First-principles data

Compound	Symmetry	Case	Theory	Remark	Result
wurtzite AlN co-doped with Mg (8.33% of cation sites) and Hf (8.33% of cation sites)	-	(0001) film, +2% biaxial strain, Al40Mg4Hf4N48 SQS cell, homogeneous polarization switching via the h-BN-like structure	r2SCAN	not checked against measurements	activation barrier for ferroelectric switching 199.9 meV per formula unit; E_reversed − E_initial (dopants fixed in place) 1.8 meV per formula unit; spontaneous polarisation along c, taken as half the switched charge 113.4 μC cm⁻²
perovskite SrHfO3 with 2 Bi substituting for Sr and 1 Sr vacancy per 8 formula units	-	lowest-energy config. found, stress = 0, SG Pm, pseudocubic a ≤ b ≤ c, single domain, 0 K, const. strain	r2SCAN+rVV10 with PBEsol's Born charges and ε∞	this method missed its lab check; the cell is polar, so this may be a frozen ferroelectric's response	smallest eigenvalue of the static dielectric tensor 25.1; middle eigenvalue of the static dielectric tensor 35.9; maximum static dielectric eigenvalue ε_max 40.3
the reaction Si2Cl6* → 2 SiCl3* on Si-terminated CoSi2(111) precovered with 0.7 iPr-dad per nm²	-	1.49 nm² cell, iPr-dad: 1,4-diisopropyl-1,4-diazabutadiene	harmonic transition-state theory on RPBE//rev-vdW-DF2	only an estimate, as no saddle converged; may be too fast, as any rise to the separated fragments isn't counted	log₁₀ of the reaction probability per gas-surface collision at 300 °C, without blocking by the layer -28.1
rhombohedral perovskite LaAlO3	-	Ca–Mg complex (Ca_La–Mg_Al), charge-state-specific ground-state geometry	DD-r2SCAN	the pair may not be bound; not checked against measurements	ε(0/2-) − Ev 1.02 eV
4H-SiC	P63mc	Pt interstitial defect (Pt_i), 4H polytype, charge -1, spin 1/2, about C1 symmetry, nucleus: Pt with 3 C at 2.01 to 2.30 Å and 5 Si at 2.13 to 2.60 Å, part of the defect, 2.13 Å from the atom with the most spin	HSE06	-	site spin magnetisation (Voronoi-cell integration) 0.001 electrons; integrated p spin density inside the atomic PAW sphere 0.002 electrons; d-projected spin magnetization within the atom's PAW sphere -0.002 electrons
hexagonal La2O3	P-3m1	Ge–Ge complex (Ge_La–Ge_La), charge -1, spin 1/2, about C1 symmetry, nucleus: La with 7 O at 2.30 to 2.93 Å, 3.82 Å from the atom with the most spin	HSE06	this charge is never the stable one; the isotropic part lacks core polarization	¹³⁹La isotropic hyperfine coupling constant 31.7 MHz; axial component T of the ¹³⁹La A-tensor (A∥ = a_iso + 2T) 2.47 MHz
β-Si3N4	-	Mg–Si complex (Mg_Si–Si_N), 3-coordinate N site, mean N–Si bond length 1.73 Å, spin-only moments 0 μB (charge +1) and 1 μB (charge 0)	r2SCAN	-	total mass-weighted distortion ΔQ (+1/0) 2.13 amu^½ Å; peak atomic displacement for the +1/0 charge-state pair 0.26 angstrom
vapor-phase conversion of ScBr3 and Al(C2H5)3 into Sc(C2H5)Br2 and Al(C2H5)2Br by exchange of ligands	-	-	collision-limit rate theory on PW6B95-D3(BJ)//ωB97X-D3(BJ)	not checked against measurements; no saddle was found, and the real rate may be far lower; the pair may be trapped as a complex	log10 k∞ at 100 °C (upper limit, k∞ in cm³ molecule⁻¹ s⁻¹) -11.3; log10 k∞ at 200 °C (upper limit, k∞ in cm³ molecule⁻¹ s⁻¹) -10.7; log10 k∞ at 300 °C (upper limit, k∞ in cm³ molecule⁻¹ s⁻¹) -10.3; log10 k∞ at 400 °C (upper limit, k∞ in cm³ molecule⁻¹ s⁻¹) -10.1
gas-phase ion-pair formation e⁻ + GeMe2(tBu) → GeMe2⁻ + tBu⁺ + e⁻	-	-	CCSD(T)//ωB97X-D3(BJ)	not checked against measurements	thermodynamic energy threshold E_thr at 0 K 8.07 eV
bare GaN(10-10)	-	ordered monolayer of the sulfonic acid C10H5F17O3S (R-SO3H → RSO3* + H*, R = 1H,1H,2H,2H-perfluorodecyl, H* on a surface anion), 2.03 molecules per nm², 1 per cell	r2SCAN+rVV10 on rev-vdW-DF2 geometries	this kind of calculation missed its lab check; such changes were mostly too negative	coating-induced vacuum level shift without band bending 0.51 eV
the reaction Ru(CH3)Cp(CO)2* → Ru(CH3)(CO)2* + (Cp)* on Ru(0001) precovered with 7.5 CO per nm²	-	1.59 nm² cell	harmonic transition-state theory on RPBE//rev-vdW-DF2	the barrier may be too high, as the path starts above the reactants' lowest state; the path may rise further; only an estimate, as no saddle converged; may be too fast, as any rise to the separated fragments isn't counted; the reactant is unbound in this method, so this means little	log10 of the forward rate coefficient in s⁻¹ at 200 °C -5.9; log10 of the forward rate coefficient in s⁻¹ at 300 °C -2.6; log10 of the forward rate coefficient in s⁻¹ at 400 °C -0.3
Zn-substituted rocksalt MgO (8 Zn_Mg per 16-f.u. cell)	-	stress-free P1 structure, one SQS configuration, axes of the pseudocubic cell with a ≤ b ≤ c	PBEsol on r2SCAN+rVV10 geometries	this method missed its lab check	electronic dielectric constant along a 4.12; high-frequency dielectric constant along b 4.12; high-frequency dielectric constant along c 4.12